At the r²SCAN level, TiAl (P4/mmm) (L10 structure, in tension along [001], other stresses relaxed) shows a transverse strain (perpendicular to the load and to [100], at 15% tensile strain) of -3.8 % and a transverse strain (perpendicular to the load and to [100], at 17.5% tensile strain) of -4.1 %.